Simulation summary

[DFT (r2SCAN)] Ti2PBi (P63/mmc): density of states within about 0.2 eV of the Fermi level = 0.384 states/eV per atom
[BEEF-vdW] Ta3CrW2C3 (P3m1), on the lattice of Ta3NbW2C3: density of states within about 0.2 eV of the Fermi level = 0.446 states/eV per atom
[DFT (r2SCAN)] Mn5CoNi (R3m), +1% biaxial strain in the (0001) plane: density of states within about 0.2 eV of the Fermi level = 1.363 states/eV per atom, energy relative to the unstrained cell = 4.027 meV/atom, mean in-plane stress, positive in tension = 5.969 GPa
[DFT (r2SCAN)] CoPd2PtNi4 (P4/mmm): density of states within about 0.2 eV of the Fermi level = 1.078 states/eV per atom, spin polarisation near the Fermi level = -69.71 %, largest spin moment on one atom = 2.159 μB, orbital moment of the most magnetic element = 0.069 μB
[DFT (PBEsol)] Pd6SbTe2 (I4mm), at 2.5 GPa: density of states within about 0.2 eV of the Fermi level = 0.591 states/eV per atom
[mBEEF] SrScS2 (R-3m): density of states within about 0.2 eV of the Fermi level = 0.466 states/eV per atom, mean Fermi velocity = 4.716 10⁵ m/s
[HSE12s] In2O (P-3m1): density of states within about 0.2 eV of the Fermi level = 0.152 states/eV per atom, mean Fermi velocity = 8.688 10⁵ m/s
[SCAN] AgCO3 (R-3c), +1% biaxial strain in the (0001) plane: density of states within about 0.2 eV of the Fermi level = 0.488 states/eV per atom
[DFT (r2SCAN)] Rh3P2 (P-4m2): density of states within about 0.2 eV of the Fermi level = 0.457 states/eV per atom
[HSE12s+SOC] PdNiPtSi2 (Pmc21), +1.2% biaxial strain in the (100) plane: density of states within about 0.2 eV of the Fermi level = 0.123 states/eV per atom
[r2SCAN+rVV10] Zr4C2AsSe (P-6m2), on the lattice of Ti4C2AsSe: density of states within about 0.2 eV of the Fermi level = 0.320 states/eV per atom
[vdW-DF2] Pt3Ni2 (P-1), spins alternating (100) planes: density of states within about 0.2 eV of the Fermi level = 2.176 states/eV per atom, largest spin moment on one atom = 0.077 μB
[TM] ScMnPt2 (P4/mmm), -3.6% biaxial strain in the (001) plane, other dimensions held: density of states within about 0.2 eV of the Fermi level = 0.384 states/eV per atom, mean Fermi velocity = 4.718 10⁵ m/s, spin polarisation near the Fermi level = -69.42 %, largest spin moment on one atom = 3.500 μB
[DFT-LDA] NiAgCu2In2 (P3m1): density of states within about 0.2 eV of the Fermi level = 0.303 states/eV per atom
[DFT (r2SCAN)] Mn2Co4SiGe (P4/mmm), +2% biaxial strain in the (001) plane, other dimensions held: density of states within about 0.2 eV of the Fermi level = 0.320 states/eV per atom, spin polarisation near the Fermi level = 80.79 %, largest spin moment on one atom = 3.347 μB, energy relative to the unstrained cell = 12.83 meV/atom, mean in-plane stress, positive in tension = 8.937 GPa
[OFR2] TiAgAl3 (P3m1), at 5 GPa: density of states within about 0.2 eV of the Fermi level = 0.590 states/eV per atom
[DFT (PBEsol)] CoIn2PbO6 (R3): density of states within about 0.2 eV of the Fermi level = 0.495 states/eV per atom, spin polarisation near the Fermi level = -90.84 %, largest spin moment on one atom = 2.596 μB
[optB88-vdW] Mn3Fe3Co2Ni2 (P4mm) (remark: doubtful): density of states within about 0.2 eV of the Fermi level = 1.319 states/eV per atom, spin polarisation near the Fermi level = 23.74 %, largest spin moment on one atom = 2.275 μB
[DFT (PBEsol)] GaAl3N2As2 (Cm), -1% biaxial strain in the (010) plane: density of states within about 0.2 eV of the Fermi level = 0.028 states/eV per atom, energy relative to the unstrained cell = 1.426 meV/atom, mean in-plane stress, positive in tension = -1.551 GPa
[AM05] Ag4Sn (R-3m): density of states within about 0.2 eV of the Fermi level = 0.270 states/eV per atom
[DFT (r2SCAN)] Zr4NbC5 (I4/m): density of states within about 0.2 eV of the Fermi level = 0.196 states/eV per atom
[DFT-LDA] CuNiCl3I (P1) (remark: not the ground state): density of states within about 0.2 eV of the Fermi level = 0.815 states/eV per atom, spin polarisation near the Fermi level = -31.39 %, largest spin moment on one atom = 1.347 μB
[DFT (PBEsol)] Sc4GaC2Pb (P-6m2): density of states within about 0.2 eV of the Fermi level = 0.362 states/eV per atom, shear modulus (Hill average) = 63.84 GPa, Young's modulus (Hill average) = 156.4 GPa, elastic constant C11 = 198.7 GPa, elastic constant C12 = 61.25 GPa, elastic constant C13 = 37.29 GPa
[DFT (r2SCAN)] Co2Cu3Ni3 (Pm): density of states within about 0.2 eV of the Fermi level = 0.700 states/eV per atom, spin polarisation near the Fermi level = -57.52 %, largest spin moment on one atom = 2.042 μB